First-principles data

According to HSE06, oxygen adatom on free-standing single-layer 1T-PtS2 (remark: such sites, shapes and spins missed their lab check) has a h_O above the outer atomic plane (q = 0) of 1.36 angstrom, a Bader charge of the O atom in charge state 0 of -1.25 e, a total spin moment, charge state -1 of 1 Bohr magnetons, a minimum O–S distance for defect charge -1 of 1.46 angstrom, a h_O above the outer atomic plane (q = -1) of 1.41 angstrom and a Bader charge of the O atom in charge state -1 of -1.26 e. At the HSE06 level, O_ad on free-standing puckered single-layer SnSe (remark: the same atoms are lower as another defect; such sites, shapes and spins missed their lab check) shows a h_O above the outer atomic plane (q = 0) of 0.88 angstrom, a Bader charge of the O atom in charge state 0 of -1.26 e, a total spin moment, charge state -1 of 1 Bohr magnetons, a minimum O–Sn distance for defect charge -1 of 1.95 angstrom, a h_O above the outer atomic plane (q = -1) of 0.99 angstrom and a Bader charge of the O atom in charge state -1 of -1.27 e.